Within r2SCAN, substitutional S on the P site (5-fold site) in Ca2Ni4ZnP3 (C222) (1/9 substitution) is found to have a DOS near EF (about ±0.4 eV) of 0.511 states/eV per atom.